DFT results

Task: estimate the r2SCAN+rVV10 result for the etch step (*N)3SiF + HF(g) + NH3(g) → (*N)2SiF2 + *NH + NH3(g) (HF breaking the Si-N back bond, with NH3 as the proton's relay) on amorphous Si₃N₄ slab bearing 4.3 NH₂ and 4.3 NH per square nanometer of surface (1.16 nm² slab cell, reaction at the Si with starting bonds of 1.61 Å to F and 1.74, 1.74 and 1.75 Å to N, of which the 1.74 Å one is cleaved) (remark: not checked against measurements; one patch of a glass that a learned potential made; one site of one small amorphous model; the surface is metastable, as it has a lower form).
Answer: E_coads (both molecules before reaction, negative when bound) -1.49 eV

Q: What does transition-state theory on HSE06-D3(BJ)//r2SCAN+rVV10 give for Mo(CO)6 adsorbed on a full inhibitor layer of trimethoxy(propyl)silane (bound by Si(nPr)(OMe)3 + H* → SiC5H13O2* + CH4O; 2.8 per nm²) on a-SiO₂ with an OH site density of 4.1 sites/nm² (1.45 nm² surface unit cell, gas-phase pressure of 10 Pa) (remark: not checked against measurements; one patch of a glass that a learned potential made; the slab has a lower form; with estimated vibrations)?
A: The log10 θ_mol,eq (fractional, non-reactive) at 250 °C is -8.3.

Task: estimate the optB88-vdW//r2SCAN+rVV10 result for an inhibitor layer of butanethiol (bound by BuSH + OH* → C4H9S* + H2O) on amorphous TiO2 with 4.1 OH per nm² (1.46 nm² cell) (remark: r2SCAN+rVV10 missed its lab check on layers' densities and losses; one patch of a glass that a learned potential made; the full layer is unfavourable at 200 °C and 100 Pa).
Answer: saturation packing density, limited by available sites or by a loss of over 0.6 eV in energy gain relative to the first molecule 2.7 molecules per nm²

Q: What does LAK + Boltzmann transport give for Pd/Si-terminated Fe2P-type Pd2Si(0001) with one adsorbed H atom per cell (cut with its top layer 1.75 Å above the next (Pd/Si) layer, termination variant 1, 145 Å² surface cell) (remark: the same calculation in r2SCAN missed its lab check on pure metals)?
A: The fraction of drift momentum lost in surface scattering, 1 - p (0 if specular) is 0.218, the (ρ − ρ_bulk)·d per surface of a thick film is 10.50 μΩ cm nm, the non-specular (diffuse) scattering cross section per defect is 23.2 Å² and the Δ(ρt)/nd with nd in nm⁻² (clean surface as reference) is 11.16 μΩ cm nm.

Task: estimate the HSE06-D3(BJ)//r2SCAN+rVV10 result for the reaction [C2H5O]* + HfCl4 → Cl* + [C2H5O]HfCl3* at a full inhibitor layer of ethanol (bound by EtOH + OH* → C2H5O* + H2O; 4.5 per nm²) on hydroxylated (1̄11) surface of monoclinic ZrO₂, with 4.5 bridging OH groups per nm² (1.33 nm² supercell) (remark: not checked against measurements; in the adsorbed product the ligand only bridges to the surface; other bonds change too).
Answer: ΔEr for forming the adsorbed products from the non-interacting reactants -2.88 eV

Task: estimate the PBE0-D3(BJ)/SMD//B3LYP-D4 result for the aqueous cleavage of the Si-O bond of Si(OH)2F-OSi(OH)3 (a cluster model of SiO2) by water (helped by acetic acid) (3 additional explicit water molecules, 1 M etchant, associative mechanism) (remark: this method missed its lab check).
Answer: free energy of the pre-reaction complex with respect to the isolated reactants at 25 °C -8.2 kJ/mol, Gibbs free energy of the first transition state (Si-O bond formation) relative to the separated reactants at 25 °C 33.2 kJ/mol, relative Gibbs energy of intermediate 1 (adduct, 25 °C, separated reactants = 0) 27.7 kJ/mol, ΔG(separated reactants → TS2) at 25 °C with 2 H transfers in TS2 50.8 kJ/mol, second-intermediate free energy referenced to the free reactants (adduct, 25 °C) 43.5 kJ/mol and Gibbs free energy change from the isolated reactants to transition state 3 (silicon–oxygen bond scission) at 25 °C 50.5 kJ/mol

Q: What does r2SCAN+rVV10 give for Au on Sn's site in α-SnO (P4/nmm)?
A: The Bader charge on Au for defect charge state q = -1 is -0.26 e and the Bader charge on Au for defect charge state q = -2 is -0.42 e.

Q: What does B2GP-PLYP-D3(BJ)//ωB97X-D3(BJ) give for the gas-phase reaction e + Hf(CF₃)Cl₃ → Hf(CF₃)Cl₂⁺ + Cl + 2e with rearrangement of the fragment ion (remark: not checked against measurements)?
A: The thermochemical reaction threshold ΔE(0 K) is 11.00 eV.